Simulation summary

Compound & Symmetry & Case & Theory & Result \\
\hline
Cs2NaCeCl6 & Fm-3m, No. 225 & Rb substituting for Cs (Rb_{Cs}), 1 in 8 & DFT (PBEsol) & lattice constant a 10.85 Å; mean distance from the doped site to its 12 nearest neighbours 3.816 Å; change in volume per atom -0.230 % \\
Zr2TiNbN4 & P-6m2 & - & r²SCAN+rVV10 & density of states within about 0.2 eV of the Fermi level 0.405 states/eV per atom \\